Formula, Space group, Functional, Result, observed
Ba4SbS2, Cmcm, r2SCAN+rVV10, quadrupole coupling size (S) 1.39 MHz; highest NQR line (S) 0.736 MHz, -
gamma-potassium carbonate, -, r2SCAN meta-GGA, shear modulus 13.4 GPa; Young's modulus 35.1 GPa; Poisson ratio 0.31; density 2.47 g/cm³; hydrostatic bulk modulus 25.6 GPa; universal anisotropy index 2.9, density = 2.43 g/cm³ (298 K)
Mg3Zr12Ti, P4/mmm, r2SCAN meta-GGA, width of hyperbolic range 0.00 eV; mean interband ε2 from 800 to 2500 nm 57, -
AgMg2WO6, P1, r2SCAN meta-GGA, site moments (Ag) 0.40 μB, -
CsNa2Cl3·2H2O, C2/c, r2SCAN meta-GGA, hole mass (normal to the bc plane) 1.0 m_e, -
Cs3HoEr2S6, C2/m, r2SCAN+rVV10, hole mass (along a) 0.68 m_e; hole mass (along b) 0.68 m_e; hole mass (normal to the ab plane) 5.0 m_e, -
MgPtCuGa, F-43m, r2SCAN meta-GGA, colour CIELAB (L*) 75; colour CIELAB (a*) 28; colour CIELAB (b*) 8; colour CIELAB (C*) 29, -
Y2Sc2Ge2O, I4/mmm, r2SCAN meta-GGA, quadrupole coupling size (O) 1.89 MHz; highest NQR line (O) 0.568 MHz, -
KYCu2O4, P4/mmm, r2SCAN+U, "electrons per atom (filled shells, O 2p) 5.1; band centre from the valence band top (filled shells, O 2p) -2.58 eV", -
Ba2AuSb2, C2/m, r2SCAN+rVV10, nearest neighbours (Au–Sb) 2.73 Å; nearest neighbours (Ba–Sb) 3.49 Å, -
Ba3CuPu2O9, C2/m, r2SCAN meta-GGA, mean electron mass 36.00 m_e, -
BaCl4, P-1, HSE06 hybrid DFT, calculated band gap 3.95 eV, -